Calculated properties

crystal, symmetry, system, theory, remark, result, observed
Ba2Cu2BiSb, P-4m2, -, r2SCAN, -, E_f -0.52 eV/atom, -
CuCaO2, Cmmm, -, r2SCAN, -, cell volume per atom 11.7 Å^3/atom, -
Zr2Si2CGe3, Cmm2, -, HSE06, -, N(E) within ~0.2 eV of EF 0.244 states/eV per atom, -
ZnCd4Se2Te3, Cm, -, PBEsol, -, calculated band gap Eg 0.31 eV, -
ordered TlAgSe0.5S0.5, I-4m2, -, r2SCAN, -, E_f -0.30 eV/atom, -
W2HfSe8, P-3m1, -, rev-vdW-DF2, -, electron effective mass 0.57 m_0, -
AsTe, C2/c, P = 3 GPa, LDA, -, N(E) within ~0.4 eV of EF 0.280 states/eV per atom, -
Zr3TiC3, R3m, -, PBEsol, -, E_f -0.78 eV/atom, -
Sn4Pt5Ag3Zr4, P-43m, -, PBEsol, -, cell volume per atom 18.3 Å^3/atom, -
GeTiO3, P4mm, P = 8 GPa, r2SCAN, doubtful, electron effective mass 1.04 m_0, -
PbBa3O4, Cmmm, -, HSE06, -, electron effective mass 0.56 m_0, -
In2Fe5Cr, I4/mmm, -, PBEsol, -, bulk modulus B0 134 GPa, -
Ga4InCu2, C2/m, -, PBEsol, -, N(E) within ~0.2 eV of EF 0.335 states/eV per atom, -
CuAg, P2_1/m, +1.5% [001] uniaxial strain, EAM (force field), -, E_strain 0.778 meV atom⁻¹; longitudinal stress in uniaxial tension (+) or compression (−) 1.121 GPa, -
Cu8Ge, I4/mmm, (001)-plane biaxial strain: +1%, BLYP, -, N(E) within ~0.2 eV of EF 0.284 states/eV per atom, -
ordered Ge1.25Si1.75C, Pm, -, MACE-MPA-0 (machine-learned potential), without LO-TO splitting, highest optical phonon frequency at Γ 600 cm⁻¹, -
IrCoZnGa, F-43m, -, PBEsol, -, cell volume per atom 12.6 Å^3/atom, -
C14H8S2, P2_1/c, -, HSE06+D3(BJ), doubtful, hole conductivity effective mass (directional harmonic mean) 2.694 m_0, -
V3Nb5, P4/mmm, -, PET-OMat-S (machine-learned potential), -, E_f 0.06 eV/atom, -
NiTa2Cl12, P-1, -, r2SCAN, -, net magnetic moment μ 0.13 μB per atom, -
ordered PtNiGe1.5Si0.5, Pm, -, r2SCAN, -, mean bond length between the Pt site and its 12 nearest neighbours 2.823 angstrom, -
NbTiCr2N4, P2/m, ferromagnetic alignment, PBEsol, -, N(E) within ~0.4 eV of EF 0.440 states/eV per atom; degree of spin polarisation around EF -10.79 %; highest spin moment of any atom 2.100 Bohr magnetons, -
C2H4N2Te2, P2_1/c, in the C2H4N2Se2 lattice, r²SCAN+D3(BJ), -, electron effective mass 0.92 m_0, -
chalcopyrite ZnSiP2, -, (001)-plane biaxial strain: -1.6%, HSE06, -, calculated lowest direct band-gap energy E_dir 2.177 eV; hole conductivity effective mass (directional harmonic mean) 0.290 m_0; E_strain 4.592 meV atom⁻¹; mean in-plane normal stress in the tension-positive convention -2.457 GPa, "unstrained ZnSiP2 (I-42d): smallest direct gap 2.96 eV (298 K), hole mass 0.4 m_e (300 K, Hall effect)"